Computed values

SrBi2ZrO6 (space group R3, No. 146) by r2SCAN+D3(BJ)-ATM -> volume 15.6 Å³/atom
SrLa2SnO6 (space group R-3, No. 148) by GGA-PBEsol -> volume 15.5 Å³/atom
Cs4SeTe (space group P4/mmm) by GGA-PBEsol -> volume 52.1 Å³/atom
Mn8C3N (space group C2/m, No. 12) by GGA-PBEsol -> volume 9.3 Å³/atom
Hg3BeSeTe3 (space group Pmm2, No. 25) by PET-MAD-S 1.6+D3(BJ) (machine-learned potential) -> volume 29.9 Å³/atom
FeCo2PdN (space group P4/mmm, No. 123) by rVV10 -> volume 11.4 Å³/atom
ordered Mg0.5Zn0.5S (space group R3m, No. 160) by PBEsol+D3(BJ) -> volume 20.7 Å³/atom
AgAuS2 (space group C2/m, No. 12), +1% [100] uniaxial strain by r2SCAN+D3(BJ) -> volume 20.1 Å³/atom